According to GGA-PBEsol, the neutral point defect Co_{Mo} (14-fold site) in Mo4Co3 in Cmmm (28-site supercell, μ_Co at the Co-rich limit) has a defect formation enthalpy ΔH_f of 0.42 eV.

According to r²SCAN, ordered BaZn2Si0.5Ge1.5O7 in Pm has an average distance from Si to its 4 nearest neighbors of 1.637 Å and an average distance from Ge to its 4 nearest neighbors of 1.761 Å.

At the GGA-PBEsol level, Ag substituting for Ni in Ti2Ni in Fd-3m (1 in 8) shows an energy of substitution of 1.41 eV.

According to MACE-MPA-0 (machine-learned potential), CsAu2P in Cmcm has a G_H of 10.24 GPa, a Young's modulus E in the Hill approximation of 27.42 GPa, a VRH Poisson's ratio of 0.339, a polycrystalline longitudinal sound velocity of 2.458 km/s, a shear sound speed (polycrystalline) of 1.212 km/s and a θ_D from elastic constants of 126.0 K.

According to BLYP, the point defect P_{S} (5-fold site) in Mn2SnS4 in Cmmm (substitution level 1/16) (remark: doubtful: it includes the strain energy of another functional's geometry) has an energy of substitution of 1.81 eV.

At the HSE level, the (0 0 1) surface of Pt5NiCu6 in Immm (film 17.1 angstroms in thickness) (remark: doubtful: a missing or small moment may come from starting with too little spin, or none) shows a D(E) averaged from about 0.2 eV below to about 0.2 eV above E_F of 0.470 states/eV per atom.

According to EAM (force field), the (1 1 0) surface of Fe2CoPd3 in P4/mmm (film 3.7 angstroms in thickness) has a specific surface energy of 1.76 J/m2.

At the DSH level, Be2CdZn2Se5 in R3m shows a calculated maximum gap around the Fermi energy of 2.868 eV and a calculated energy of the lowest unoccupied state relative to the highest occupied state of 2.868 eV.

At the PET-OMat-S (machine-learned potential) level, Pd4Cu3Al2 in P-3m1 (remark: without LO-TO splitting) shows a highest-frequency Γ mode without LO–TO splitting of 278 cm⁻¹.

At the r²SCAN+rVV10 level, Nb substituting for Si in CuSiO3 in Pmma (12.5% Nb) (remark: not the ground state) shows a cell spin magnetic moment of 7 Bohr magnetons and a max. atomic spin moment m_s of 0.684 Bohr magnetons.

According to PBEsol+SOC, the point defect Co_{Zn} (6-fold site) in tetragonal dizinc titanate (substitution level 1/8) has a cell spin magnetic moment of 1.026 Bohr magnetons, a max. atomic spin moment m_s of 0.972 Bohr magnetons and a largest magnitude of the atomic orbital moment μ_L of 0.074 Bohr magnetons.

According to PBEsol+DMFT, the point defect Se_{S} (site 2 of 4) in Nb2MoVS8 in P-6m2 (substitution level 1/24) has a maximum PM-phase persistent d-shell moment of 0.565 Bohr magnetons and a largest instantaneous d-shell magnetic moment of 1.841 Bohr magnetons.

According to r²SCAN+D3(BJ), the point defect Si_{As} in BaZrAs2O8 in P-3 (substitution level 1/6) has an energy of substitution of -2.47 eV.

According to DFT-LDA, I substituting for Cl (4-fold site) in KCl3 in P-1 (1 in 24) (remark: doubtful: it includes the strain energy of another functional's geometry) has an energy of substitution of -0.30 eV.

At the HSE level, Nb substituting for W in a sheet of WO2F2 (25% Nb) shows an electron affinity of 8.44 eV.

According to GGA-PBEsol, the (1 0 0) surface of RbNa2H3 in Immm (film 7.6 angstroms in thickness) has an electron affinity of 1.08 eV.

At the r²SCAN level, ordered In0.5Al0.5As0.25Sb0.75 in P-4m2 shows a calculated maximum gap around the Fermi energy of 0.565 eV and a calculated energy of the lowest unoccupied state relative to the highest occupied state of 0.565 eV.

At the r²SCAN+D3(BJ)-ATM level, the neutral point defect Sc_{Li} in LiSc2NbN4 in Fmm2 (32-atom supercell, referenced to the pure elements) shows a defect formation enthalpy ΔH_f of -2.50 eV.

At the SCAN+rVV10 level, a sheet of TeSe2 in C2 (3 layers) shows an orientationally averaged effective hole mass (harmonic average) of 0.299 m₀.

According to HSE, the (10-11) surface of Ta12Cr in R-3m (film 13.8 angstroms in thickness) has a work function of 4.16 eV.

According to r²SCAN, the neutral point defect V_{Sr} in SrGeSe3 in C2/m (30-atom supercell) has a mean outward displacement of first-shell atoms from the defect site of 0.113 Å and a largest atomic shift in the host crystal of 1.543 Å.

At the r²SCAN+D3(BJ) level, a neutral vanadium-on-tungsten antisite defect in VNbW2O10 in P4mm (28-atom supercell) shows a cell spin magnetic moment of 1.081 Bohr magnetons and a max. atomic spin moment m_s of 0.674 Bohr magnetons.

According to HSE, Fe substituting for Mn in MnNi3 in P63/mmc (1 in 6) (remark: doubtful: the cells may be in different spin or electronic states, so their differences needn't come from the stated change) has a D(E) averaged from about 0.4 eV below to about 0.4 eV above E_F of 0.287 states/eV per atom, a near-E_F spin polarization of -31.98 %, a cell spin magnetic moment of 38.5 Bohr magnetons and a max. atomic spin moment m_s of 4.065 Bohr magnetons.

At the vdW-DF2 level, the (1 0 1) surface of BaCo2N2 in I4/mcm (film 7.5 angstroms in thickness) shows a D(E) averaged from about 0.2 eV below to about 0.2 eV above E_F of 0.505 states/eV per atom.